First-principles data

Calculations on the non-polar Pbcn phase of HfO$_{2}$ with 12.5% of the cations replaced by Al and 3.12% of the O sites vacant for charge compensation (lattice-matched to the polar phase's (001) plane under -2% biaxial strain, own minimum-energy orientation, cation disorder from a single Hf$_{28}$Al$_{4}$O$_{62}$ SQS) with r2SCAN+rVV10 yield a volume/cation of 35.21 Å^3 and an in-plane film stress, averaged over the two in-plane directions (tensile > 0) of -0.8 GPa. Calculations on the antipolar Pbca phase of HfO$_{2}$ with Al and Ta substituted on 6.25% and 6.25% of the cation sites, respectively (lattice-matched to the polar phase's (001) plane under -2% biaxial strain, own minimum-energy orientation, cation disorder from a single Hf$_{28}$Al$_{2}$Ta$_{2}$O$_{64}$ SQS) with r2SCAN+rVV10 yield a volume/cation of 32.47 Å^3 and an in-plane film stress, averaged over the two in-plane directions (tensile > 0) of 1.4 GPa. Calculations on vacancy-compensated Sc-doped Pca2₁ HfO$_{2}$, Sc on 6.25% of cation sites and vacancies on 1.56% of O sites (-1% biaxially strained (001) film, disorder represented by a single Hf$_{30}$Sc$_{2}$O$_{63}$ SQS, concerted polarization flip via Pbcm as the oxygens pass between cations from one side of their plane to the other) with r2SCAN+rVV10 yield a V‡ per cation site of 32.27 Å^3 and a computed band gap (at the transition state) of 3.59 eV. Calculations on La-doped tetragonal (P42/nmc) Hf$_{0.25}$Zr$_{0.75}$O$_{2}$ with La on 12.5% of cation sites and compensating vacancies on 3.12% of O sites (relaxed lattice parameters and positions (zero stress), one Zr$_{21}$Hf$_{7}$La$_{4}$O$_{62}$ SQS, no configurational averaging) with r2SCAN+rVV10 (remark: the tetragonal cell is distorted, and is tetragonal only on average) yield a volume/cation of 34.66 Å^3. With r2SCAN+rVV10, we obtain for cubic zinc-blende ZnO with Zr substituted on 4.17% of the cation sites and 4.17% of the cation sites left vacant for charge compensation (relaxed lattice parameters and positions (zero stress), one Zn$_{44}$Zr$_{2}$O$_{48}$ SQS, no configurational averaging) a volume/cation of 23.32 Å^3. With r2SCAN+rVV10, we obtain for tetragonal P42/nmc ZrO$_{2}$ with Y and V substituting 6.25% and 6.25% of the cations, respectively (relaxed lattice parameters and positions (zero stress), one Zr$_{28}$Y$_{2}$V$_{2}$O$_{64}$ SQS, no configurational averaging) a volume/cation of 33.83 Å^3. With r2SCAN+rVV10, we obtain for wurtzite-type AlN with calcium substituted on 16.7% and hafnium on 16.7% of the cation sites ((0001) layer, -2% biaxial strain, one quasi-random Al$_{32}$Ca$_{8}$Hf$_{8}$N$_{48}$ structure, lowest polarization-inversion path found with no constraint on the path, 48 formula units) a V‡ per cation site of 23.87 Å^3, a c/a ratio at the transition state of 1.633 and a computed band gap (at the transition state) of 2.28 eV. Calculations on vacancy-compensated Sr-doped Pca2₁ Hf$_{0.5}$Zr$_{0.5}$O$_{2}$, Sr on 6.25% of cation sites and vacancies on 3.12% of O sites ((001) layer, +2% biaxial strain, one quasi-random Hf$_{15}$Zr$_{15}$Sr$_{2}$O$_{62}$ structure, lowest polarization-inversion path found with no constraint on the path, 32 formula units) with r2SCAN+rVV10 yield a V‡ per cation site of 35.06 Å^3 and a computed band gap (at the transition state) of 4.22 eV. With r2SCAN+rVV10, we obtain for o-ZrO$_{2}$ (Pca2_1) anion-codoped with N (1.56% of the anion sites) and F (1.56% of the anion sites) (no applied stress, Zr$_{32}$O$_{62}$NF supercell, polarity inversion in 32 f.u. via the lowest-energy unconstrained route found) a V‡ per cation site of 34.02 Å^3 and a computed band gap (at the transition state) of 4.40 eV. With r2SCAN+rVV10, we obtain for rock salt Al0.67Sc0.33N with C on 4.17% of the anion sites and O on 4.17% of the anion sites (stress-free, one quasi-random Al32Sc16C2N44O2 cell) a volume/cation of 18.82 Å^3. Calculations on the antipolar Pbca phase of ZrO$_{2}$ with Mg and Nb substituted on 3.12% and 6.25% of the cation sites, respectively (relaxed lattice parameters and positions (zero stress), one Zr$_{29}$Nb$_{2}$MgO$_{64}$ SQS, no configurational averaging) with r2SCAN+rVV10 yield a volume/cation of 33.37 Å^3. Calculations on Gd-substituted wurtzite GaN (33.3% cation-site substitution) ((0001)-oriented film at +3% epitaxial strain, biaxial, one Ga$_{32}$Gd$_{16}$N$_{48}$ special quasirandom structure, uniform switching through the hexagonal layered (h-BN-type) phase) with r2SCAN+rVV10 (remark: 4f levels left out) yield a V‡ per cation site of 26.63 Å^3, a c/a ratio at the transition state of 1.427 and a computed band gap (at the transition state) of 1.50 eV. With r2SCAN+rVV10, we obtain for vacancy-compensated Ho-doped Pca2₁ HfO$_{2}$, Ho on 12.5% of cation sites and vacancies on 3.12% of O sites (stress-free, single Hf$_{28}$Ho$_{4}$O$_{62}$ special quasirandom structure, collective polarization reversal through the Pbcm intermediate with oxygen crossing the cation planes) (remark: 4f levels left out) a V‡ per cation site of 33.34 Å^3 and a computed band gap (at the transition state) of 3.79 eV. Calculations on Cd-substituted wurtzite ZnO (8.33% cation-site substitution) ((0001) layer, -2% biaxial strain, one quasi-random Zn$_{44}$Cd$_{4}$O$_{48}$ structure, lowest polarization-inversion path found with no constraint on the path, 48 formula units) with r2SCAN+rVV10 yield a V‡ per cation site of 24.14 Å^3, a c/a ratio at the transition state of 1.715 and a computed band gap (at the transition state) of 0.97 eV. Calculations on vacancy-compensated Al-doped Pca2₁ ZrO$_{2}$, Al on 12.5% of cation sites and vacancies on 3.12% of O sites ((111) layer, +2% biaxial strain, one quasi-random Zr$_{28}$Al$_{4}$O$_{62}$ structure, lowest polarization-inversion path found with no constraint on the path, 32 formula units) with r2SCAN+rVV10 (remark: the polar phase is strongly distorted) yield a V‡ per cation site of 33.62 Å^3 and a computed band gap (at the transition state) of 3.96 eV. With r2SCAN+rVV10, we obtain for polar orthorhombic (Pca21) Hf0.5Zr0.5O2 with Sc on 12.5% of the cation sites and compensating vacancies on 3.12% of the O sites ((001) film at 0% biaxial strain, one quasi-random Hf14Zr14Sc4O62 cell, uniform polarization reversal with oxygen crossing the cation planes, through Pbcm) a V‡ per cation site of 32.97 Å^3 and a computed band gap (at the transition state) of 3.61 eV. With r2SCAN+rVV10, we obtain for AlN (wurtzite), O content 6.25% of anion sites, compensating cation vacancies 2.08% of cation sites ((0001) film at -2% biaxial strain, Al47N45O3 cell, uniform polarization reversal through the layered hexagonal structure) a V‡ per cation site of 18.02 Å^3, a c/a ratio at the transition state of 1.479 and a computed band gap (at the transition state) of 4.38 eV. With r2SCAN+rVV10, we obtain for rock salt AlN with Be on 8.33% of the cation sites and Hf on 8.33% of the cation sites (stress-free, one quasi-random Al40Be4Hf4N48 cell) a volume/cation of 17.10 Å^3. Calculations on antipolar orthorhombic (Pbca) Hf0.25Zr0.75O2 with Ti on 3.12% of the cation sites (stress-free, one quasi-random Zr24Hf7TiO64 cell) with r2SCAN+rVV10 yield a volume/cation of 33.29 Å^3. With r2SCAN+rVV10, we obtain for cation–anion codoped Pca2₁ HfO$_{2}$ (La on 3.12% of cation sites, H on 1.56% of anion sites) (fully relaxed at zero stress, one Hf$_{31}$LaO$_{63}$H special quasirandom structure, uniform switching path that exchanges the polar and spacer layers) (remark: another path to the same state is lower) a V‡ per cation site of 35.44 Å^3 and a computed band gap (at the transition state) of 5.13 eV. With r2SCAN+rVV10, we obtain for layered hexagonal (held flat) GaN with Mg on 8.33% of the cation sites and Ti on 8.33% of the cation sites (clamped to the wurtzite phase's (0001) plane at 0% biaxial strain, one quasi-random Ga40Mg4Ti4N48 cell) a volume/cation of 21.80 Å^3, a lattice parameter ratio c/a of 1.530 and an in-plane film stress, averaged over the two in-plane directions (tensile > 0) of -20.0 GPa. With r2SCAN+rVV10, we obtain for wurtzite-type AlN with beryllium substituted on 8.33% and silicon on 8.33% of the cation sites (cell relaxed to zero stress, single Al$_{40}$Be$_{4}$Si$_{4}$N$_{48}$ SQS, all units switched together via the layered hexagonal phase) a V‡ per cation site of 18.90 Å^3, a c/a ratio at the transition state of 1.288 and a computed band gap (at the transition state) of 3.74 eV. With r2SCAN+rVV10, we obtain for vacancy-compensated Sr-doped Pca2₁ Hf$_{0.5}$Zr$_{0.5}$O$_{2}$, Sr on 3.12% of cation sites and vacancies on 1.56% of O sites (lattice-matched to the polar phase's (001) plane under +1% biaxial strain, own minimum-energy orientation, cation disorder from a single Zr$_{16}$Hf$_{15}$SrO$_{63}$ SQS) a volume/cation of 34.02 Å^3 and an in-plane film stress, averaged over the two in-plane directions (tensile > 0) of 2.2 GPa. With r2SCAN+rVV10, we obtain for polar orthorhombic (Pca21) Hf0.5Zr0.5O2 with Sc on 9.38% of the cation sites and V on 9.38% of the cation sites (stress-free, one quasi-random Hf13Zr13Sc3V3O64 cell, uniform polarization reversal through the tetragonal structure) a V‡ per cation site of 33.22 Å^3 and a computed band gap (at the transition state) of 2.31 eV. With r2SCAN+rVV10, we obtain for wurtzite Zn$_{0.67}$Mg$_{0.33}$O doped with Ge (4.17% of cation sites), charge-compensated by cation vacancies (4.17% of cation sites) (zero stress, single Zn$_{28}$Mg$_{16}$Ge$_{2}$O$_{48}$ SQS, lowest-energy unconstrained switching path found, 48 f.u. reversed) a V‡ per cation site of 22.51 Å^3, a c/a ratio at the transition state of 1.365 and a computed band gap (at the transition state) of 1.84 eV. Calculations on vacancy-compensated Mg-doped Pca2₁ Hf$_{0.5}$Zr$_{0.5}$O$_{2}$, Mg on 6.25% of cation sites and vacancies on 3.12% of O sites (-2% biaxially strained (001) film, disorder represented by a single Hf$_{15}$Zr$_{15}$Mg$_{2}$O$_{62}$ SQS, concerted polarization flip via Pbcm as the oxygens pass between cations from one side of their plane to the other) with r2SCAN+rVV10 yield a V‡ per cation site of 32.37 Å^3 and a computed band gap (at the transition state) of 3.62 eV. With r2SCAN+rVV10, we obtain for wurtzite Al$_{0.75}$Sc$_{0.25}$N doped with Si (6.25% of cation sites), charge-compensated by cation vacancies (2.08% of cation sites) ((0001)-oriented film at -2% epitaxial strain, biaxial, one Al$_{32}$Sc$_{12}$Si$_{3}$N$_{48}$ special quasirandom structure, uniform switching through the hexagonal layered (h-BN-type) phase) a V‡ per cation site of 19.86 Å^3, a c/a ratio at the transition state of 1.470 and a computed band gap (at the transition state) of 2.37 eV. With r2SCAN+rVV10, we obtain for Ca-substituted wurtzite ZnS (8.33% cation-site substitution) (relaxed lattice parameters and positions (zero stress), one Zn$_{44}$Ca$_{4}$S$_{48}$ SQS, no configurational averaging) a volume/cation of 40.23 Å^3, a lattice parameter ratio c/a of 1.621 and a mean wurtzite internal parameter u of 0.3775. Calculations on vacancy-compensated Y-doped Pca2₁ HfO$_{2}$, Y on 6.25% of cation sites and vacancies on 1.56% of O sites (-2% biaxially strained (001) film, disorder represented by a single Hf$_{30}$Y$_{2}$O$_{63}$ SQS, concerted polarization flip via Pbcm as the oxygens pass between cations from one side of their plane to the other) with r2SCAN+rVV10 yield a V‡ per cation site of 32.37 Å^3 and a computed band gap (at the transition state) of 3.48 eV. Calculations on wurtzite-type ZnO with lithium substituted on 16.7% and indium on 16.7% of the cation sites (cell relaxed to zero stress, single Zn$_{32}$Li$_{8}$In$_{8}$O$_{48}$ SQS, all units switched together via the layered hexagonal phase) with r2SCAN+rVV10 yield a V‡ per cation site of 23.21 Å^3, a c/a ratio at the transition state of 1.290 and a computed band gap (at the transition state) of 0.62 eV. With r2SCAN+rVV10, we obtain for vacancy-compensated La-doped Pca2₁ ZrO$_{2}$, La on 6.25% of cation sites and vacancies on 1.56% of O sites (lattice-matched to the polar phase's (001) plane under 0% biaxial strain, own minimum-energy orientation, cation disorder from a single Zr$_{30}$La$_{2}$O$_{63}$ SQS) a volume/cation of 34.57 Å^3 and an in-plane film stress, averaged over the two in-plane directions (tensile > 0) of 0.0 GPa. Calculations on wurtzite GaN with Sr on 4.17% of the cation sites and Ti on 4.17% of the cation sites (stress-free, one quasi-random Ga44Sr2Ti2N48 cell, uniform polarization reversal through the layered hexagonal structure) with r2SCAN+rVV10 yield a V‡ per cation site of 22.81 Å^3, a c/a ratio at the transition state of 1.404 and a computed band gap (at the transition state) of 1.82 eV.